[r2SCAN meta-GGA] sapphire (Al2O3), Ta interstitial (Ta_i), total magnetic moment 2 μB for q = -1 and 1 μB for q = -2, metastable configuration at q = -2 (remark: one charge is never the lowest (negative U); the spin is unsure): mass-weighted displacement ΔQ between the charge states (-1/-2) = 1.73 amu^½ Å, largest displacement of an atom between the charge states (-1/-2) = 0.14 Å
[HSE06 hybrid DFT] β-Ga2O3 [C2/m, #12], Zr–vacancy defect pair (Zr_Ga–V_Ga), Ga sites: CN = 4 to O, d_avg = 1.84 Å, and CN = 4 to O, d_avg = 1.84 Å, M = 1 μB (q = +1), 2 μB (q = 0), metastable at q = +1 (remark: it has rearranged away from the named sites; one charge is never the lowest (negative U); may be a broken-symmetry spin state; its two charges lie on unlike sites): mass-weighted displacement ΔQ between the charge states (+1/0) = 2.48 amu^½ Å, largest displacement of an atom between the charge states (+1/0) = 0.25 Å
[r2SCAN meta-GGA] InGaZnO4 [P2/m, #10], Sn–W defect pair (Sn_Ga–W_In), cation-ordered model, 6-fold O-coordinated In site, mean neighbour distance 2.19 Å, spin moment 1 μB at charge +3 and 2 μB at charge +2 (remark: the same atoms are lower as another defect; the pair isn't bound at some charges): mass-weighted displacement ΔQ between the charge states (+3/+2) = 2.32 amu^½ Å, largest displacement of an atom between the charge states (+3/+2) = 0.11 Å
[r2SCAN meta-GGA] 4H-SiC, N–N defect pair (N_C–N_i), quasi-cubic (k) C site, total magnetic moment 1 μB for q = +1 and 0 μB for q = 0, metastable configuration for q = 0 (remark: it has rearranged away from the named sites): mass-weighted displacement ΔQ between the charge states (+1/0) = 2.48 amu^½ Å, largest displacement of an atom between the charge states (+1/0) = 0.35 Å
[HSE06 hybrid DFT] N on O's site near the interface of amorphous Al2O3 on amorphous InGaZn4O7, 5.2 Å into the amorphous Al2O3 from interface 1, at a site bonded to 3 Al (remark: one site in one model; this method missed its lab check; includes rebonding): mass-weighted displacement ΔQ between the charge states (+1/-1) = 9.0 amu^½ Å
[HSE06+D3(BJ)] near-interface oxygen interstitial in a-HfO2/ML-MoS2, 3.7 Å from interface 2 in a-HfO2, coordinated by 1 Hf and 1 O in the +1 charge state and by 3 Hf in the -2 charge state (remark: one site in one model; a metastable level; the defect moves or rebonds away from this site; not converged with the cell's size; its depth differs with its charge; this method missed its lab check; includes rebonding): mass-weighted displacement ΔQ between the charge states (0/-1) = 23.8 amu^½ Å
[HSE06 hybrid DFT] β-Si3N4 [P63/m, #176], C–Hf defect pair (C_Si–Hf_Si), total magnetic moment 1 μB for q = +1 and 0 μB for q = 0, metastable configuration at q = 0: mass-weighted displacement ΔQ between the charge states (+1/0) = 2.06 amu^½ Å, largest displacement of an atom between the charge states (+1/0) = 0.23 Å
[HISS] C [Fd-3m, #227], Al–H defect pair (Al_C–H_i), total magnetization (μB): 0 for q = 0, 1 for q = -1 (remark: the pair isn't bound at some charges): mass-weighted displacement ΔQ between the charge states (0/-1) = 2.74 amu^½ Å, largest displacement of an atom between the charge states (0/-1) = 1.09 Å
[HISS] alpha-quartz SiO2 [P3221], C on O's site next to interstitial Cu, net spin 1 μB at charge +2 and 2 μB at charge +1 (remark: may be a broken-symmetry spin state; the spin is unsure): mass-weighted displacement ΔQ between the charge states (+2/+1) = 6.96 amu^½ Å, largest displacement of an atom between the charge states (+2/+1) = 0.77 Å
[HISS] monoclinic HfO2, Nb–Si defect pair (Nb_Hf–Si_Hf), total magnetic moment 2 μB for q = -1 and 1 μB for q = -2, metastable configuration at q = -2: mass-weighted displacement ΔQ between the charge states (-1/-2) = 2.59 amu^½ Å, largest displacement of an atom between the charge states (-1/-2) = 0.14 Å
[r2SCAN meta-GGA] AlAs, Ti-on-Al substitution (Ti_Al), total magnetization (μB): 0 for q = +1, 1 for q = 0: mass-weighted displacement ΔQ between the charge states (+1/0) = 1.23 amu^½ Å, largest displacement of an atom between the charge states (+1/0) = 0.05 Å
[HSE06 hybrid DFT] interstitial Ga near the a-SiO2/a-InGaZnO4 interface (model 2), 0.5 Å into the amorphous InGaZnO4 from interface 2, bonded to 5 O at charge +3, bonded to 1 In + 3 O at charge +1 (remark: one site in one model; one charge is only metastable; the glass itself may hold the carrier; includes a wider rearrangement of the stack; the defect moves or rebonds away from this site; not converged with the cell's size; its depth differs with its charge; this method missed its lab check; includes rebonding): mass-weighted displacement ΔQ between the charge states (+3/+1) = 46.0 amu^½ Å
[HSE06 hybrid DFT] interstitial O near the interface of SiO2 on Si(111), 5.6 Å into the amorphous SiO2 from interface 2, bonded to 2 Si at charge 0, bonded to 2 Si at charge -2 (remark: one site in one model; a metastable level; the defect moves or rebonds away from this site; this method missed its lab check; includes rebonding): mass-weighted displacement ΔQ between the charge states (0/-1) = 6.7 amu^½ Å
[HSE06 hybrid DFT] HfZrO4 [Pc, #7], Zn-on-Hf substitution (Zn_Hf), total magnetization (μB): 1 for q = -1, 0 for q = -2 (remark: one charge is never the lowest (negative U)): mass-weighted displacement ΔQ between the charge states (-1/-2) = 3.03 amu^½ Å, largest displacement of an atom between the charge states (-1/-2) = 0.21 Å
[HSE06 hybrid DFT] interstitial O near the interface of Al2O3 on Ga-terminated GaAs(001), 0.5 Å into the GaAs from interface 2, the lower cation-terminated (001) face of GaAs against Al2O3, bonded to 1 As + 1 Ga at charge 0, bonded to 1 Al + 2 Ga at charge -2 (remark: one site in one model; its depth differs with its charge; this method missed its lab check; includes rebonding): mass-weighted displacement ΔQ between the charge states (0/-2) = 16.0 amu^½ Å
[HSE06 hybrid DFT] hafnon (HfSiO4), Cu-on-Hf substitution (Cu_Hf), total magnetization (μB): 2 for q = -1, 1 for q = -2: mass-weighted displacement ΔQ between the charge states (-1/-2) = 3.41 amu^½ Å, largest displacement of an atom between the charge states (-1/-2) = 0.35 Å
[HSE06 hybrid DFT] Ge vacancy defect near the (001) Ge/Al2O3 interface, 0.6 Å into the Ge from interface 1, the upper (001) face of Ge against Al2O3, at a site bonded to 2 Ge + 2 O (remark: one site in one model; the defect moves or rebonds away from this site; includes a wider rearrangement of the stack; its rebonding leaves an atom further out short of a bond; not converged with the cell's size; this method missed its lab check; includes rebonding): mass-weighted displacement ΔQ between the charge states (-2/-4) = 14.1 amu^½ Å
[HSE06 hybrid DFT] cubic In2O3, Se-on-O substitution (Se_O), total magnetic moment 1 μB for q = +3 and 0 μB for q = +2, metastable configuration at q = +2 (remark: it has rearranged away from the named sites; one charge is never the lowest (negative U)): mass-weighted displacement ΔQ between the charge states (+3/+2) = 5.75 amu^½ Å, largest displacement of an atom between the charge states (+3/+2) = 0.38 Å
[HSE06 hybrid DFT] interstitial oxygen near the interface between amorphous ZrO2 and the underlying amorphous Al2O3, depth 4.4 Å in amorphous ZrO2 measured from interface 2, bonds to 2 O and 1 Zr in the +2 charge state and to 3 Zr in the -2 state (remark: one site in one model; a metastable level; this method missed its lab check; includes rebonding): mass-weighted displacement ΔQ between the charge states (0/-1) = 5.0 amu^½ Å
[r2SCAN meta-GGA] MgO, Cu-on-Mg substitution (Cu_Mg), total magnetization (μB): 2 for q = +1, 1 for q = 0: mass-weighted displacement ΔQ between the charge states (+1/0) = 1.22 amu^½ Å, largest displacement of an atom between the charge states (+1/0) = 0.13 Å
[DD-r2SCAN] cubic Y2O3 [Ia-3, #206], Cu-on-Y substitution (Cu_Y), on Y bonded to 6 O at 2.28 Å on average, magnetization 1 μB per cell at charge +1 and 2 μB per cell at charge 0, not the lowest-energy form at charge +1 (remark: may be a broken-symmetry spin state): mass-weighted displacement ΔQ between the charge states (+1/0) = 2.88 amu^½ Å, largest displacement of an atom between the charge states (+1/0) = 0.19 Å
[HISS] rhombohedral LaAlO3, Sr-on-La substitution (Sr_La), total magnetization (μB): 2 for q = +1, 1 for q = 0: mass-weighted displacement ΔQ between the charge states (+1/0) = 3.00 amu^½ Å, largest displacement of an atom between the charge states (+1/0) = 0.11 Å
[HSE06 hybrid DFT] molybdenite (MoS2) [P63/mmc, #194], vacancy on the S sublattice (V_S), total magnetization (μB): 0 for q = 0, 1 for q = -1 (remark: may be a broken-symmetry spin state): mass-weighted displacement ΔQ between the charge states (0/-1) = 1.31 amu^½ Å, largest displacement of an atom between the charge states (0/-1) = 0.07 Å
[HSE06 hybrid DFT] O vacancy near an interface of the ZrO2/SiO2/Si(001) stack, 1.7 Å into amorphous SiO2 from interface 3 (second SiO2/ZrO2 interface), site bonded to 2 Si (remark: one site in one model; includes a wider rearrangement of the stack; not converged with the cell's size; this method missed its lab check; includes rebonding): mass-weighted displacement ΔQ between the charge states (+2/0) = 25.7 amu^½ Å
[HSE06 hybrid DFT] a regular Ge-Ge bond near the interface of nitrided GeO2 on Ge(001), 1.1 Å into the Ge from interface 2, at a site bonded to 3 Ge + 1 N (remark: one site in one model; one charge is only metastable; this method missed its lab check; includes rebonding): mass-weighted displacement ΔQ between the charge states (+2/0) = 13.8 amu^½ Å
[DD-r2SCAN] rutile TiO2 [P42/mnm], vacancy of Ti, net spin 2 μB at charge 0 and 1 μB at charge -1 (remark: one charge is never the lowest (negative U); depends on the cell's size): mass-weighted displacement ΔQ between the charge states (0/-1) = 5.91 amu^½ Å, largest displacement of an atom between the charge states (0/-1) = 1.02 Å
[r2SCAN meta-GGA] cubic boron nitride (BN) [F-43m, cubic], Cu dopant on a B site, spin state with total moment 1 μB for defect charge -1 and 0 μB for defect charge -2: mass-weighted displacement ΔQ between the charge states (-1/-2) = 0.47 amu^½ Å, largest displacement of an atom between the charge states (-1/-2) = 0.04 Å
[DD-r2SCAN] GaN, Al–vacancy defect pair (Al_Ga–V_Ga), total magnetization (μB): 1 for q = -2, 0 for q = -3: mass-weighted displacement ΔQ between the charge states (-2/-3) = 1.64 amu^½ Å, largest displacement of an atom between the charge states (-2/-3) = 0.10 Å
[r2SCAN meta-GGA] AlN, Ga–vacancy defect pair (Ga_Al–V_Al), total magnetization (μB): 3 for q = 0, 2 for q = -1: mass-weighted displacement ΔQ between the charge states (0/-1) = 0.92 amu^½ Å, largest displacement of an atom between the charge states (0/-1) = 0.07 Å
[DD-r2SCAN] diamond cubic Si [Fd-3m], Al on Si's site next to Zn on Si's site, net spin 1 μB at charge 0 and 0 μB at charge -1 (remark: depends on the cell's size): mass-weighted displacement ΔQ between the charge states (0/-1) = 0.71 amu^½ Å, largest displacement of an atom between the charge states (0/-1) = 0.04 Å
[HSE06 hybrid DFT] interstitial oxygen near the interface between amorphous HfO2 and the underlying amorphous In2O3, host a-In2O3, depth from interface 1: 6.9 Å, bonded neighbors: 2 O at q = +2, 4 In at q = -2 (remark: one site in one model; the glass itself may hold the carrier; its depth differs with its charge; this method missed its lab check; includes rebonding): mass-weighted displacement ΔQ between the charge states (+2/0) = 17.4 amu^½ Å
[HISS] sinoite (Si2N2O), Fe-on-Si substitution (Fe_Si), total magnetization (μB): 3 for q = +1, 4 for q = 0 (remark: the spin is unsure): mass-weighted displacement ΔQ between the charge states (+1/0) = 1.15 amu^½ Å, largest displacement of an atom between the charge states (+1/0) = 0.11 Å